Calculations on a (301) slab of PuPd8 in I4/mmm with DFT (r2SCAN) yield a specific surface energy of 1.4 J/m².
With DFT (r2SCAN), we obtain for a (105) slab of CaZnBi2 in I4/mmm a specific surface energy of 0.4 J/m².
Calculations on a (211) slab of K2AlHF4 in P4/mmm with DFT (r2SCAN) yield a specific surface energy of 0.4 J/m².
With DFT (r2SCAN), we obtain for the (10-1) surface of Y2PdGa in P21/m a specific surface energy of 0.9 J/m².
With DFT-PBEsol, we obtain for a (001) slab of Sc4TiN5 in I4/m a specific surface energy of 1.3 J/m².
With DFT (r2SCAN), we obtain for a (110) slab of BaNbS3 in Pm-3m a specific surface energy of 0.7 J/m².
With r2SCAN+rVV10, we obtain for a (100) slab of skutterudite CoSb3 (nonmagnetic calculation) a specific surface energy of 1.1 J/m².
Calculations on the (10-1) surface of Pd4Cu5Sb in P-1 with DFT (r2SCAN) yield a specific surface energy of 1.4 J/m².
Calculations on a (010) slab of Na13Cd3 in Amm2 with r2SCAN+rVV10 yield a specific surface energy of 0.3 J/m².
With r2SCAN+rVV10, we obtain for a (11-20) slab of In7Te10 in R32 a specific surface energy of 0.3 J/m².
Calculations on a (100) slab of RaP8 in P-1 with DFT (r2SCAN) yield a specific surface energy of 0.5 J/m².
With DFT (r2SCAN), we obtain for the (001) surface of Sr2Au5Zn5 in Pmmm a specific surface energy of 0.8 J/m².
With DFT (r2SCAN), we obtain for a (310) slab of Ta3O7F in Cmmm a specific surface energy of 0.8 J/m².
With r2SCAN+rVV10, we obtain for the (121) surface of Ba8AuBi5 in I-4 a specific surface energy of 0.6 J/m².
With DFT (r2SCAN), we obtain for a (110) slab of Hf4MoIr3 in Im-3m a specific surface energy of 2.2 J/m².
Calculations on a (010) slab of M'-type GdTaO4 with DFT (r2SCAN) yield a specific surface energy of 0.8 J/m².
With r2SCAN+rVV10, we obtain for a (131) slab of Hf3C2O in C2/m a specific surface energy of 2.1 J/m².
Calculations on a (211) slab of Ta2CrB2 in P4/mbm (nonmagnetic calculation) with DFT (r2SCAN) yield a specific surface energy of 3.8 J/m².
With DFT (r2SCAN), we obtain for a (100) slab of rock-salt ScAs in Fm-3m a specific surface energy of 0.7 J/m².
With r2SCAN+rVV10, we obtain for a (010) slab of Mn3Pd7 in Cmmm a specific surface energy of 2.1 J/m².
With r2SCAN+rVV10, we obtain for a (20-21) slab of CaMg2As2 in P-3m1 a specific surface energy of 0.9 J/m².
With r2SCAN+rVV10, we obtain for a (10-17) slab of Bi4Te3S3 in R3m a specific surface energy of 0.5 J/m².
With DFT (r2SCAN), we obtain for a (11-20) slab of MnCu4In in P63mc a specific surface energy of 1.5 J/m².
With DFT (r2SCAN), we obtain for a (001) slab of TiMoB2 in Amm2 a specific surface energy of 3.5 J/m².
Calculations on a (102) slab of ThCr2Si2-type LaCo2Si2 with DFT (r2SCAN) yield a specific surface energy of 1.6 J/m².
Calculations on a (11-21) slab of Sc2MoO6 in P321 with DFT (r2SCAN) yield a specific surface energy of 0.9 J/m².
Calculations on a (11-2) slab of ScHf6N in C2/c with DFT (r2SCAN) yield a specific surface energy of 2.1 J/m².
Calculations on a (101) slab of MgGa2Te4 in I-4 with r2SCAN+rVV10 yield a specific surface energy of 0.6 J/m².
Calculations on a (010) slab of Sc3SbTe2 in Immm with r2SCAN+rVV10 yield a specific surface energy of 0.6 J/m².
Calculations on a (201) slab of Sc5HfC4 in C2/m with DFT (r2SCAN) yield a specific surface energy of 1.6 J/m².
With DFT (r2SCAN), we obtain for a (110) slab of triclinic Ag2Mo2O7 a specific surface energy of 0.2 J/m².
Calculations on the (123) surface of Sr2MnRuO6 in I4/m with DFT (r2SCAN) yield a specific surface energy of 1.4 J/m².